Calculated properties

optB88-vdW run on NbNaO2S [P4/mmm], at 5 GPa (remark: doubtful) finished: hole mass (harmonic mean over directions) = 0.413 m_e